yavapaiite-type BaGeP2O8, uniaxial strain ∥ [100]: -2% | PBEsol (remark: doubtful) | hole effective mass (harmonic mean over directions) 2.101 mₑ
MgGdPtIn3 (Pmma) | PBE+U | lattice parameter along the a axis 8.439 Å | unit-cell parameter b 4.331 Å | lattice parameter c 7.478 Å
NbMoN2 (P-6m2) | TPSS | average DOS within approximately ±0.2 eV of the Fermi level 0.474 states/eV per atom | avg. Fermi velocity vF 3.909 10⁵ m/s
Zn6S5Se (P-4m2) | PBEsol | density 4.433 g/cc | average nearest-neighbour interatomic distance 2.332 Å | lattice parameter along the a axis 3.822 Å | lattice parameter c 16.19 Å | mean distance d_avg of the 4 nearest atoms from the Zn site 2.340 Å
CuAg3Cl4 (P-43m) | B3LYP | theoretical bandgap energy 1.79 eV
Cs4PbCTe (R3m) | WC | hole effective mass (harmonic mean over directions) 3.425 mₑ
BaTiTe3 (P63/mmc) | AM05 | average DOS within approximately ±0.2 eV of the Fermi level 0.445 states/eV per atom
WSe2, two-dimensional crystal | PBEsol | E_vac − E_CBM 3.47 eV